First-principles data

compound & symmetry & system & theory & remark & result \\
\hline
GdSH & P4/nmm, no. 129 & - & B3PW91 & - & total magnetic moment per atom 2.33 μB per atom \\
titanium tungsten aluminum carbide (TiW$_{2}$AlC$_{2}$) & P6$_{3}$/mmc, no. 194 & (0001) biaxial strain, ε = +3% & r²SCAN & - & calculated VBM–CBM gap 0.00 eV \\
silver gold tin oxide (AgAuSnO$_{2}$) & C2/c, no. 15 & - & SCAN+rVV10 & - & volume per atom 16.4 Å3/atom \\
intermetallic Ti$_{2}$W$_{5}$ & C2/m, no. 12 & - & r²SCAN & - & ρ 15.16 g/cm^3; mean distance to the closest neighbouring atom 2.704 Å; a 10.06 Å; unit-cell edge length b 3.150 Å; unit-cell edge length c 7.095 Å; lattice angle β of the conventional cell 98.47 degrees \\
BaSr2FeO5 & Immm & no spin & GGA-PBEsol & - & average DOS within approximately ±0.2 eV of the Fermi level 0.756 states/eV per atom; total energy with respect to the ferromagnetically initialised solution 574.2 meV per Fe atom \\
Ga9In3N2 & P-3m1 & - & r²SCAN & - & average DOS within approximately ±0.4 eV of the Fermi level 0.363 states/eV per atom \\
intermetallic Cu$_{2}$Sn & P6$_{3}$/mmc, no. 194 & - & LDA (VWN) & - & average DOS within approximately ±0.2 eV of the Fermi level 0.302 states/eV per atom \\
tungsten iron boride (WFeB$_{2}$) & Pnma, no. 62 & - & r²SCAN & - & average DOS within approximately ±0.4 eV of the Fermi level 0.429 states/eV per atom \\
Na3Ba3P2Bi & P-62m & at 3 GPa & r²SCAN & - & CBM effective mass 0.32 mₑ \\
Re3Fe7Ni2Pd2 & P4mm & - & r²SCAN & doubtful & total magnetic moment per atom 1.36 μB per atom \\
Ca2Pd6Ga & C2/m & -1% uniaxial strain along [100] & HSE & - & average DOS within approximately ±0.2 eV of the Fermi level 0.242 states/eV per atom; strain energy 0.535 meV atom⁻¹; stress along the uniaxial loading direction (positive for tension) -0.940 GPa \\
intermetallic Sr$_{4}$RhAg$_{3}$ & R$\bar{3}$m, no. 166 & - & r²SCAN & - & bulk modulus B$_{0}$ 36 GPa \\